First-principles data

* CaF2 in Fm-3m, interstitial Ru: hybrid DFT (HSE06) (remark: a lower state may be missing; a charge may not be stable; a further charge may be stable; this method missed its lab check) minimum stable charge q_min -3 e
* rutile magnesium difluoride in P42/mnm, #136, point defect Zn_Mg: r2SCAN with HSE06 band edges (remark: a charge may not be stable; a further charge may be stable) minimum stable charge q_min -2 e
* 2H-tungsten(IV) selenide in P63/mmc, #194, point defect As_i: hybrid DFT (HSE06) (remark: a lower state may be missing; this method missed its lab check) minimum stable charge q_min -1 e
* alpha-molybdenum(IV) telluride, point defect Si_Mo: hybrid DFT (HSE06) (remark: a charge may not be stable) minimum stable charge q_min -2 e
* ceria (CeO2) in Fm-3m, interstitial N: DD-RSH-CAM (remark: a lower state may be missing; a further charge may be stable; the carriers may be the host's own; a charge may not be stable; this method missed its lab check) minimum stable charge q_min -3 e
* disilicon dinitride oxide in Cmc21, #36, point defect Pd_Si: r2SCAN with HSE06 band edges (remark: a further charge may be stable) minimum stable charge q_min -4 e
* monoclinic ZrO2 in P21/c, K on Zr's site: DD-RSH-CAM (remark: a further charge may be stable) minimum stable charge q_min -3 e
* 4H-carborundum in P63mc, #186, point defect Cd_C, on the 2b site with 4 Si neighbours at a mean 1.88 Å: DD-RSH-CAM (remark: a further charge may be stable; a charge may not be stable) minimum stable charge q_min -2 e
* aluminium arsenide, point defect P_i: DD-RSH-CAM (remark: a lower state may be missing; a further charge may be stable; this method missed its lab check) minimum stable charge q_min -1 e
* α-Si3N4 in P31c, interstitial O: DD-RSH-CAM (remark: a lower state may be missing; a further charge may be stable; this method missed its lab check) minimum stable charge q_min -2 e
* In3AlAs4 in P-43m, interstitial Ta, an ordered alloy: hybrid DFT (HSE06) (remark: a lower state may be missing; a further charge may be stable; this method missed its lab check) minimum stable charge q_min 0.00 e
* zinc-blende ZnSe in F-43m, interstitial P: r2SCAN with HSE06 band edges (remark: a lower state may be missing; a further charge may be stable) minimum stable charge q_min -1 e
* alpha-arsenic(III) selenide, point defect F_i: DD-RSH-CAM (remark: a lower state may be missing; this method missed its lab check) minimum stable charge q_min -1 e
* aluminium nitride, point defect Au_i: hybrid DFT (HSE06) (remark: a lower state may be missing; a further charge may be stable; this method missed its lab check) minimum stable charge q_min -1 e
* rutile SnO2 in P42/mnm, Ge on Sn's site: DD-RSH-CAM minimum stable charge q_min 0.00 e
* 2H-tungsten(IV) sulfide, point defect Mn_W: r2SCAN+rVV10 with HSE06 band edges (remark: a charge may not be stable; a further charge may be stable; this method missed its lab check) minimum stable charge q_min -2 e
* B-tantalum(V) oxide, point defect Si_O, on the 4e site with 2 Ta neighbours at a mean 1.91 Å: r2SCAN with HSE06 band edges (remark: a further charge may be stable) minimum stable charge q_min 1 e
* cuprite dicopper oxide, point defect Ta_Cu: hybrid DFT (HSE06) minimum stable charge q_min -1 e
* wurtzite ZnO in P63mc, interstitial Pd: DD-RSH-CAM (remark: a lower state may be missing; a further charge may be stable; this method missed its lab check) minimum stable charge q_min 0.00 e
* trigonal yttrium oxide fluoride, point defect Gd_Y: r2SCAN with HSE06 band edges (remark: the carriers may be the host's own; a charge may not be stable; a further charge may be stable) minimum stable charge q_min -2 e
* ferroelectric orthorhombic hafnium dioxide, point defect Cu_i: hybrid DFT (HSE06) (remark: a lower state may be missing; the carriers may be the host's own; a further charge may be stable; this method missed its lab check) minimum stable charge q_min -1 e
* 2H-molybdenum(IV) sulfide, point defect W_i: hybrid DFT (HSE06) (remark: a lower state may be missing; a charge may not be stable; this method missed its lab check) minimum stable charge q_min -2 e
* Al7BN8 in Cm, #8, substitutional vanadium on the Al site, an ordered alloy, on the 4b site with 4 N neighbours at a mean 1.90 Å: hybrid DFT (HSE06) (remark: the carriers may be the host's own; a charge may not be stable; this method missed its lab check) minimum stable charge q_min -2 e
* YAl3N4 in Cm, Ta on Al's site, an ordered alloy, on the 2a site with 4 N neighbours at a mean 1.95 Å: hybrid DFT (HSE06) (remark: a charge may not be stable) minimum stable charge q_min -1 e